Formula & Space group & Case & Theory & Remark & Result \\
\hline
(001) rock-salt plutonium monoantimonide surface & - & 12.3 Å thick film & optPBE-vdW & - & density of states within about 0.2 eV of the Fermi energy 3.975 states/eV per atom; spin polarization P close to the Fermi level 97.12 %; highest spin magnetic moment among all atomic sites 5.123 μB \\
VTaO$_4$ (vanadium tantalum oxide) & P2$_1$/c & (001) facet, 5.0 Å thick film & PBEsol & - & density of states within about 0.2 eV of the Fermi energy 0.204 states/eV per atom; spin polarization P close to the Fermi level 99.97 %; highest spin magnetic moment among all atomic sites 1.392 μB \\
Ag-Zn-In compound Ag$_3$ZnIn$_3$ & P6$_3$/mmc & Li$_{\mathrm{Zn}}$ defect, substituted fraction x = 1/4 & r2SCAN & doubtful & density of states within about 0.4 eV of the Fermi energy 0.313 states/eV per atom \\
N$_2$H$_3$I$_3$ & P2$_1$/m & - & HSE06+D3 & - & calculated largest gap near E$_F$ 1.733 eV; calculated highest occupied to lowest unoccupied eigenvalue gap 1.733 eV \\